Calculated properties

hydroxylated α-cristobalite SiO$_{2}$(101) (4.9 OH/nm², single silanols), etch step (*O)SiF3 + H2O(g) + H2O(g) → *OH + H2O(g) + SiF3(OH)(g) (H2O breaking the last Si-O back bond, with a second H2O as the proton's relay; once the site has reacted with 2 HF), simulation cell of 1.63 nm² / r2SCAN+rVV10 (remark: this method missed its lab check on barriers; a higher saddle may lie on the way; the saddle covers only a later part of the step; the saddle covers only part of the step) / ΔE‡_rev (adsorbed products → TS): 0.57 eV
otherwise H-covered Si(001)-2×1 with unrebonded SB steps, reaction BH2* + H* → BH* + H2(g) (elimination from an adsorbed fragment; the group's H leaves with the other site's H) at two neighbouring atoms of a step's edge (Si-BH2 and Si-H), 4.73 nm² cell / rev-vdW-DF2//r2SCAN+rVV10 (remark: not checked against measurements; a spin crossing wasn't calculated; other bonds change too; the path's product lies well above the lowest) / ΔE‡_rev (adsorbed products): 0.08 eV
unpassivated GaAs(110) surface, etch step *GaBr + Br2(g) → *GaBr-Br + Br (on 1 As), where Br is shared with Ga (Br2 splitting its Br-Br bond; once the site has reacted with 1 Br2), simulation cell of 1.35 nm² / r2SCAN+rVV10 (remark: not checked against measurements; a barrierless path may exist; a higher saddle may lie on the way; a lower path may exist; the molecule first splits at other atoms; the saddle covers only a later part of the step; the saddle covers only part of the step) / reverse activation barrier: 0.24 eV
a regular Al-O bond near the interface of amorphous Al2O3 on SnO(001), 0.4 Å into the amorphous Al2O3 from interface 1, total charge 0, reaction: Al-O + H2 → Al-H + H-O / RPBE (remark: one path at one site in one model; an end point may not be fully relaxed; may include a change elsewhere in the stack; the products have a lower arrangement; no saddle lies above both ends; not checked against measurements) / reverse energy barrier: 0.00 eV
O vacancy in the vicinity of the a-InGaZnO$_{4}$/a-SiO$_{2}$ interface, 0.8 Å into the amorphous InGaZnO4 from interface 1, total charge +2, reaction: among the atoms of H in the O vacancy + H on a nearby anion, a step that breaks Zn-O, Zn-O, O-H and Si-H and forms Ga-O, Zn-O, Zn-O, O-H and Si-H / hybrid DFT (HSE06) (remark: one path at one site in one model; a more direct path may be much lower; may include a change elsewhere in the stack; only one step of a longer route, starting from an intermediate; not checked against measurements) / reverse energy barrier: 0.95 eV
H-covered Si$_{0.5}$Ge$_{0.5}$(100) surface (2×1, 1 H on each dimer atom), etch step (*Si)Si(OH)3 + H2O(g) → *SiH + Si(OH)4(g) (H2O breaking the last Si-Si back bond; once the site has reacted with 2 H2O), Si site with initial bond lengths Si–O 1.63, 1.64, 1.64 Å and Si–Si 2.35 Å, 2.35 Å bond cleaved, 1.22 nm² cell / r2SCAN+rVV10 (remark: this method missed its lab check on barriers; may include the relief of strain in an etched pit; one random arrangement of the alloy) / ΔE‡_rev (adsorbed products → TS): 2.38 eV
bare 4H-SiC(11$\bar{2}$0), etch step CCl4(g) → CCl3 (on 1 Si) + Cl (on 1 Si), where the CCl3 is held only through its Cl, with no bond from its C to the surface (CCl4 breaking its C-Cl bond), surface area of 1.07 nm² per cell / rev-vdW-DF2//r2SCAN+rVV10 (remark: not checked against measurements; a far lower form of the product probably exists) / reverse activation barrier, E$_{a}$,rev: 0.00 eV
H-covered InN(000-1), reaction H* + H* → H2(g) (recombinative desorption) at two neighbouring top atoms (N-H and N-H), H on three top atoms in four, 1.30 nm² cell / RPBE//r2SCAN+rVV10 (remark: r2SCAN+rVV10 missed its lab check on barriers; a spin crossing wasn't calculated; its electronic state is in doubt) / ΔE‡_rev (adsorbed products): 0.26 eV
unpassivated monoclinic HfO$_{2}$($\bar{1}$11) surface, reaction HfCp(NMe2)3 → Hf(C5H5)(NMe2)2* + NMe2* (dissociative adsorption), A = 1.31 nm² per surface cell / ωB97M-V//r2SCAN+rVV10 (remark: r2SCAN+rVV10 missed its lab check on barriers; a higher saddle may lie on the way; the saddle covers only a later part of the step; the saddle covers only part of the step; the saddle may be that of another motion) / barrier for the reverse reaction: 1.02 eV
a Ga dangling bond (backed by three N) near the interface of SiO2 on the polar faces of Al0.25Ga0.75N, 0.6 Å into the Al0.25Ga0.75N from interface 1, the metal face, (0001), of Al0.25Ga0.75N against SiO2, total charge 0, reaction: among the atoms of Ga• + HF, a step that breaks F-H and forms Al-F and O-H / HISS (remark: one path at one site in one model; a more direct path may be much lower; an end point may not be fully relaxed; more than one step, with one saddle converged; the path dips below its end; no saddle lies above both ends; not checked against measurements) / reverse energy barrier: 1.17 eV
an O vacancy near the interface of SiO2 on Si0.5Ge0.5(001) strained to Si, 2.0 Å into the amorphous SiO2 from interface 1, total charge 0, reaction: Si-Si + HF → Si-F + H-Si / DFT (r2SCAN) (remark: one path at one site in one model; an end point may not be fully relaxed; more than one step, with one saddle converged; the path dips below its end; the products have a lower arrangement; not checked against measurements) / reverse energy barrier: 1.68 eV
ordinary near-interface As–As bond in Al$_{2}$O$_{3}$/GaAs(001) (As-terminated substrate), 1.5 Å into the GaAs from interface 2, the lower As-terminated (001) face of GaAs against Al2O3, total charge 0, reaction: As-As + H2O → As-OH + H-As / hybrid DFT (HSE06) (remark: one path at one site in one model; may include a change elsewhere in the stack; not checked against measurements) / reverse energy barrier: 1.54 eV